Calculated properties

hexagonal indium(III) nitride, carbon dopant on a nitrogen site (C(N)), defect conc. 1E20/cm³, zero charge, 1 unpaired e⁻, directional avg.
functional: HSE06 (partly with r²SCAN force constants) + T-matrix and Boltzmann transport
remark: the same calculation in r2SCAN missed its lab check; leaves out scattering by the defect's spin or reorientation; rough, as its electronic state depends on the k-points
phonon thermal conductivity at 200 K: 62.4 W m-1 K-1
phonon thermal conductivity at 400 K: 40.2 W m-1 K-1
phonon thermal conductivity at 600 K: 29.4 W m-1 K-1

wurtzite zinc(II) oxide (P63mc, no. 186), strontium dopant on a zinc site (Sr(Zn)), isotropic average, with 1e20 neutral defects per cm³
functional: HSE06 (partly with r²SCAN force constants) + T-matrix and Boltzmann transport
remark: the same calculation in r2SCAN missed its lab check
phonon thermal conductivity at 200 K: 49.5 W m-1 K-1
phonon thermal conductivity at 400 K: 25.2 W m-1 K-1
phonon thermal conductivity at 600 K: 16.7 W m-1 K-1

zinc-blende boron nitride, silicon interstitial (Si(i)), q = +2, defect density 1×10²⁰ cm⁻³, without phonon-carrier scattering
functional: HSE06 (partly with r²SCAN force constants) + T-matrix and Boltzmann transport
remark: the same calculation in r2SCAN missed its lab check on dopants that give free carriers; the defect's scattering is probably a little low; from a small supercell, whose images affect the defect strongly
phonon thermal conductivity at 200 K: 315 W m-1 K-1
phonon thermal conductivity at 400 K: 216 W m-1 K-1
phonon thermal conductivity at 600 K: 199 W m-1 K-1

diamond cubic silicon, substitutional potassium atom (K(Si)), neutral, off-center K, 1 unpaired electron, defect concentration 1×10²⁰ cm⁻³
functional: r²SCAN + T-matrix and Boltzmann transport
remark: this method missed its lab check; leaves out scattering by the defect's spin or reorientation; rough, as an atom is too loosely held to be harmonic
phonon thermal conductivity at 200 K: 71.7 W m-1 K-1
phonon thermal conductivity at 400 K: 42.7 W m-1 K-1
phonon thermal conductivity at 600 K: 31.9 W m-1 K-1

magnesia (Fm-3m, no. 225), palladium dopant on a magnesium site (Pd(Mg)), neutral defect with 2 unpaired electrons, concentration 1 × 10²⁰ cm⁻³
functional: PBEsol (partly with r²SCAN force constants) + T-matrix and Boltzmann transport
remark: the same calculation in r2SCAN missed its lab check; leaves out scattering by the defect's spin or reorientation
phonon thermal conductivity at 200 K: 58.4 W m-1 K-1
phonon thermal conductivity at 400 K: 31.5 W m-1 K-1
phonon thermal conductivity at 600 K: 20.8 W m-1 K-1

zinc-blende Ge0.5Si0.5 (F-43m, no. 216), iron dopant on a silicon site (Fe(Si)), ordered approximant, q = -2 defect with 4 unpaired e⁻, 1E20 defects/cc, free-carrier scattering not included
functional: HSE06 (partly with r²SCAN force constants) + T-matrix and Boltzmann transport
remark: the same calculation in r2SCAN missed its lab check on dopants that give free carriers; leaves out scattering by the defect's spin or reorientation; the real, disordered material conducts heat much less well
phonon thermal conductivity at 200 K: 63.9 W m-1 K-1
phonon thermal conductivity at 400 K: 37.6 W m-1 K-1
phonon thermal conductivity at 600 K: 28.4 W m-1 K-1

rutile stannic oxide (P42/mnm, no. 136), phosphorus dopant on an oxygen site (P(O)), q = +3, P relaxed into a vacancy–P_i-like complex, phonon–electron scattering omitted, n_def = 1 × 10^20 cm^-3, directional avg.
functional: HSE06 (partly with r²SCAN force constants) + T-matrix and Boltzmann transport
remark: the same calculation in r2SCAN missed its lab check on dopants that give free carriers; the defect's scattering is probably a little low
phonon thermal conductivity at 200 K: 27.5 W m-1 K-1
phonon thermal conductivity at 400 K: 17.3 W m-1 K-1
phonon thermal conductivity at 600 K: 12.9 W m-1 K-1

wurtzite aluminum nitride, iron dopant on an aluminum site (Fe(Al)), defect conc. 1E20/cm3, q = +2, 3 unpaired e⁻, directional avg., excl. free-carrier scattering
functional: r²SCAN + T-matrix and Boltzmann transport
remark: this method missed its lab check on dopants that give free carriers; the defect's scattering is probably a little low; leaves out scattering by the defect's spin or reorientation; rough, as its electronic state depends on the k-points; the force constants are rough
phonon thermal conductivity at 200 K: 167 W m-1 K-1
phonon thermal conductivity at 400 K: 97.7 W m-1 K-1
phonon thermal conductivity at 600 K: 72.5 W m-1 K-1

cubic boron arsenide (F-43m, no. 216), chlorine dopant on an arsenic site (Cl(As)), q = +2, defect density 1×10²⁰ cm⁻³, without phonon-carrier scattering
functional: HSE06 (partly with r²SCAN force constants) + T-matrix and Boltzmann transport
remark: the same calculation in r2SCAN missed its lab check on dopants that give free carriers; from a small supercell, whose images affect the defect strongly; rough, as an atom is too loosely held to be harmonic
phonon thermal conductivity at 200 K: 115 W m-1 K-1
phonon thermal conductivity at 400 K: 89.3 W m-1 K-1
phonon thermal conductivity at 600 K: 77.1 W m-1 K-1

zinc-blende gallium(III) arsenide, cobalt interstitial (Co(i)), charge state +1, 2 unpaired electrons, free-carrier scattering neglected, defect concentration 1 × 10²⁰ cm⁻³
functional: HSE06 (partly with r²SCAN force constants) + T-matrix and Boltzmann transport
remark: the same calculation in r2SCAN missed its lab check on dopants that give free carriers; the defect's scattering is probably a little low; leaves out scattering by the defect's spin or reorientation
phonon thermal conductivity at 200 K: 52.5 W m-1 K-1
phonon thermal conductivity at 400 K: 27.1 W m-1 K-1
phonon thermal conductivity at 600 K: 18.0 W m-1 K-1

wurtzite gallium(III) nitride, lithium dopant on a gallium site (Li(Ga)), neutral charge state, spin moment 2 μ_B, defect density 1×10²⁰ cm⁻³, orientationally averaged
functional: PBEsol (partly with r²SCAN force constants) + T-matrix and Boltzmann transport
remark: the same calculation in r2SCAN missed its lab check; leaves out scattering by the defect's spin or reorientation; the change in the bonds probably reaches beyond the atoms calculated; from a small supercell, whose images affect the defect strongly; sensitive to a small gap between the defect's levels
phonon thermal conductivity at 200 K: 130 W m-1 K-1
phonon thermal conductivity at 400 K: 73.5 W m-1 K-1
phonon thermal conductivity at 600 K: 53.4 W m-1 K-1

4H-silicon carbide (P63mc, no. 186), palladium dopant on a carbon site (Pd(C)), polytype 4H, site C_h, defect charge q = 0, defect conc. 1E20/cm3, directional avg.
functional: r²SCAN + T-matrix and Boltzmann transport
remark: this method missed its lab check
phonon thermal conductivity at 200 K: 202 W m-1 K-1
phonon thermal conductivity at 400 K: 107 W m-1 K-1
phonon thermal conductivity at 600 K: 77.8 W m-1 K-1